Computed values

1. ordered Sn₀.₂₅Ge₀.₇₅O₂ [#71]: r2SCAN magnetic moment 0.0 Bohr magnetons per atom
2. LiSrBi(101) slab [#62]: r²SCAN+rVV10 surface energy per unit area 0.7 J m⁻²
3. AlSb [#223]: r2SCAN volumetric mass density 3.37 g/cm3, E_compound − E_competing phases 194 meV/atom, atomization energy per atom 3.14 eV/atom; vs experiment: AlSb (F-43m): cohesive energy 3.6 eV per atom (enthalpy of atomisation); AlSb (cubic, F-43m): density 4.26 g/cm³ (298 K)
4. ZrNb2Te6 [P-31m]: r²SCAN+D4 E_form -0.7 eV/atom